DFT results

r2SCAN meta-GGA run on beryllium zinc sulfide BeZnS2 in #115 finished: E_form = -1.07 eV atom⁻¹
PBEsol+DMFT run on VWSe2Te2 in #156, on the lattice of TaWSe2Te2 finished: theoretical band gap = 0.00 eV
MACE-MPA-0 (machine-learned potential) run on lead zinc tin telluride PbZnSnTe3 in #44 finished: average volume per atom = 30.7 Å³/atom
DFT (PBEsol) run on ordered In2Al0.5Ga0.5N2Sb in #1 finished: DOS within ~0.4 eV of EF = 0.218 states/eV per atom
BLYP run on Ca2AuPd in P4/mmm finished: E_form = -0.98 eV atom⁻¹
HSEsol run on iron sulfide FeS in #194 (remark: without LO-TO splitting) finished: highest optical phonon frequency at Γ = 392 1/cm
DFT (PBEsol) run on Ti3Pt2Al intermetallic in #123 finished: E_form = -0.75 eV atom⁻¹
PET-OMat-S (machine-learned potential) run on Sn5GeSi3C3 in P31m finished: B0 = 70 GPa
PET-MAD-S 1.6 (machine-learned potential) run on BeS in P42/mnm, +1.5% biaxial strain in the (001) plane finished: average volume per atom = 15.4 Å³/atom
r2SCAN meta-GGA run on cesium lanthanum zinc telluride CsLaZnTe3 in #63 finished: E_form = -1.38 eV atom⁻¹
r2SCAN meta-GGA run on lutetium nitride Lu3N2 in #164, on the lattice of Sc3N2 finished: phonon contribution to the basal-plane electrical resistivity at 300 K = 12.34 uOhm cm, phonon-limited resistivity along the c axis at 300 K = 50.81 uOhm cm, EPC constant λ = 0.215, electron MFP at 300 K = 12.47 nm
PET-OMat-S (machine-learned potential) run on yttrium palladium phosphide YPd2P2 in #123 finished: B0 = 120 GPa
HSE06 hybrid DFT run on hafnium vanadium nitride Hf2VN3 in #71 finished: net spin moment = 0.36 μ_B/atom
optB88-vdW run on ordered Cd0.2Hg0.8S0.8Se0.2 in #160 finished: average volume per atom = 27.4 Å³/atom
r2SCAN meta-GGA run on lithium cadmium phosphide LiCdP in #166 finished: mean phonon thermal conductivity κph at a temperature of 300 K = 2.940 W/m-K, lattice thermal conductivity perpendicular to the c axis at 300 K = 3.348 W/m-K, lattice thermal conductivity κL along c at 300 K = 2.123 W/m-K, isotopically pure lattice thermal conductivity κ_pure at 300 K, averaged over x, y and z = 2.987 W/m-K
MACE-MPA-0 (machine-learned potential) run on fluorite-type NiSi2, -1% biaxial strain in the (001) plane (remark: without LO-TO splitting) finished: highest optical phonon frequency at Γ = 279 1/cm